Task: estimate the r2SCAN+rVV10 result for a short-circuited Al(111)/wurtzite Al₀.₆₇Sc₀.₃₃N(0001)/Al(111) capacitor (8 cation planes thick, ordered alloy with zigzag chains of the rarer cation, fcc Al strained to fit the film, abrupt single-domain model, with 1 N removed and 1 O added for each outermost cation at its top interface, polarized away from the top interface, at the interface that the polarization points toward) (remark: not checked against measurements).
Answer: 2D density of Al_film–Al_electrode contact pairs 3.6 per nm², minimum separation between Al atoms of the film and Al atoms of the electrode 2.73 Å, d_avg for Al_film–Al_electrode contacts 2.73 Å, areal density of contacts between scandium in the film and aluminum in the electrode 10.9 per nm², d_min(Sc_film–Al_electrode) 3.06 Å and mean contact distance d(Sc_film–Al_electrode) 3.11 Å